Simulation summary

crystal, space group, observed, method, remark, result
La2CrVS6, No. 14, -, r2SCAN meta-GGA, -, Pugh ratio (K/G) 2.24; speed of sound (longitudinal) 5.48 km/s; transverse elastic wave velocity vt 2.90 km/s; mean sound velocity vm 3.24 km/s; Debye temp. 351 K; minimum lattice thermal conductivity 0.83 W/mK
Ag3IrF7, No. 8, -, r2SCAN meta-GGA, -, shear modulus G 8.0 GPa; Young modulus 22.7 GPa; Poisson ratio 0.41; density ρ 6.76 g/cm^3; hydrostatic bulk modulus 40.5 GPa; universal elastic anisotropy index 8.5
TaNb2Sb, Ama2, -, r2SCAN meta-GGA, -, shortest Nb–Nb distance 2.63 Å; Ta–Nb nearest-neighbor distance 2.64 Å; Nb–Sb nearest-neighbor distance 2.94 Å
BaMg2Si, No. 129, -, r2SCAN meta-GGA, -, Mg–Si nearest-neighbor distance 2.79 Å; Ba–Si nearest-neighbor distance 3.44 Å
MgCu2, No. 227, "band gap 0 eV (metallic, no gap)", r2SCAN meta-GGA, -, computed band gap 0.00 eV
CaBi2O4, No. 15, -, r2SCAN meta-GGA, -, elastic stiffness C11 55.1 GPa; elastic stiffness C12 17.1 GPa; elastic stiffness C13 18.1 GPa; elastic stiffness C22 47.5 GPa; elastic stiffness C23 25.5 GPa; elastic stiffness C33 72.8 GPa
LaY2Ag6, P6/mmm, -, r2SCAN meta-GGA, -, elastic stiffness C11 119 GPa; elastic stiffness C12 88.7 GPa; elastic stiffness C13 45.6 GPa; elastic stiffness C33 67.0 GPa; elastic stiffness C44 18.8 GPa
Nb2V3Rh, No. 194, -, r2SCAN meta-GGA, -, magnitude of the V quadrupole coupling constant 3.52 MHz; highest NQR transition frequency for V 0.741 MHz; principal EFG component Vzz at the Rh site -1.92 ×10²¹ V/m²; ηQ(Rh) 0.00
MgMn6(PO4)6, No. 1, -, r2SCAN+U, -, me* (DOS) 7.4 m0; Nc at 300 K 5e+20 cm⁻³; E(next same-spin CB) − E(lowest CB) 0.08 eV; effective hole mass for density of states calculations 18 m0; effective density of states at the valence band edge at 300 K 1.9e+21 cm⁻³; spacing between the uppermost valence band and the next one of like spin 0.01 eV
LiBrF4, No. 15, -, r2SCAN + spin-orbit coupling, -, energy separation of the spin-split valence bands 0.00 meV; α (VB spin splitting) 0.00 eV Å; conduction-band spin splitting 0.00 meV; linear spin-splitting coefficient of the conduction band 0.00 eV Å
ZrPtCuSi2, No. 119, -, r2SCAN meta-GGA, -, principal EFG component Vzz at the Zr site 1.07 ×10²¹ V/m²; ηQ(Zr) 0.00; magnitude of the Zr quadrupole coupling constant 4.54 MHz; highest NQR transition frequency for Zr 1.36 MHz; principal EFG component Vzz at the Cu site 1.73 ×10²¹ V/m²; ηQ(Cu) 0.00
Y166, No. 191, -, r2SCAN meta-GGA, -, ΔEf -0.19 eV per atom
Fe2NbIn, No. 123, -, r2SCAN meta-GGA, -, elastic stiffness C11 254 GPa; elastic stiffness C12 53.6 GPa; elastic stiffness C13 109 GPa; elastic stiffness C33 163 GPa; elastic stiffness C44 101 GPa; elastic stiffness C66 63.0 GPa
K2PtNp3O12, R-3m, -, HSE06 hybrid DFT, -, computed band gap 2.58 eV
AmMg2FeH8, P-3m1, -, r2SCAN meta-GGA, -, net magnetization 0.76 T; spin polarization at the Fermi level 100 %
TlMnF4·H2O, No. 15, -, r2SCAN+U, -, O–H nearest-neighbor distance 0.98 Å; H–F nearest-neighbor distance 1.70 Å; Mn–F nearest-neighbor distance 1.82 Å; Tl–F nearest-neighbor distance 2.71 Å
ScHfN, No. 156, -, r2SCAN meta-GGA, -, density of states at the Fermi level with spin-orbit coupling 0.48 per eV per atom; cohesive energy with SOC 6.30 eV per atom
TlMnSn2Cl8, No. 2, -, r2SCAN+U+rVV10, -, Mn–Cl nearest-neighbor distance 2.29 Å; Sn–Cl nearest-neighbor distance 2.57 Å; Tl–Cl nearest-neighbor distance 3.26 Å
LaSc2, R-3m, -, r2SCAN meta-GGA, -, average volume per atom 28.2 Å^3/atom
La2MgN2I2, No. 139, -, r2SCAN+rVV10, -, average volume per atom 24.0 Å^3/atom
Ti2TaP, No. 63, -, r2SCAN meta-GGA, -, computed band gap 0.00 eV
TlBiCoCl6, No. 149, -, r2SCAN+U+rVV10, -, Co–Cl nearest-neighbor distance 2.47 Å; Bi–Cl nearest-neighbor distance 2.72 Å; Tl–Cl nearest-neighbor distance 3.14 Å
RhNb3Se6, No. 182, -, r2SCAN meta-GGA, -, orbital-resolved DOS at EF for Rh 4d (eV⁻¹ per Rh atom) 0.98; orbital-resolved DOS at EF for Nb 4d (eV⁻¹ per Nb atom) 0.73; orbital-resolved DOS at EF for Se 4p (eV⁻¹ per Se atom) 0.17
TiMnAs, Pnma, -, r2SCAN meta-GGA, "metallic, and in good metals electrons carry most of the heat", Pugh ratio (K/G) 1.38; speed of sound (longitudinal) 5.77 km/s; transverse elastic wave velocity vt 3.51 km/s; mean sound velocity vm 3.87 km/s; Debye temp. 472 K; minimum lattice thermal conductivity 1.2 W/mK